With r²SCAN, we obtain for a Ga atom (bonded to 4 O; 3.91 Å from the defect) at an O vacancy holding one H (charge +1; as H on metal; the missing O was bonded to 2 In, 1 Ga and 1 Zn; nearest metals Ga at 1.8 Å, In at 2.2 Å, In at 2.6 Å, Zn at 3.6 Å and Zn at 3.7 Å) in amorphous InGaZnO<sub>4</sub> with a low mass density of 5.53 g cm⁻³ (remark: not checked against measurements; a learned potential made the glass; includes a lasting rearrangement of the glass; without the cell's charged background, about 0.2 eV higher per unit of positive charge; with the core hole its sign may differ) an initial-state Ga 1s core-level binding energy shift relative to the Ga average in the defect-free film of -0.29 eV and a Ga 1s binding energy shift without final-state effects, relative to the same atom in the absence of the defect of -0.44 eV.